At the r2SCAN level, Zn-doped Σ11 (113)[1-10] symmetric tilt grain boundary in fcc Rh (X_Rh substitutional at the GB, distance to GB plane 2.3 Å, one X atom per 0.84 nm²) (remark: this method missed its lab check) shows a segregation energy from a substitutional site in bulk Rh (negative if bound) of 0.03 eV.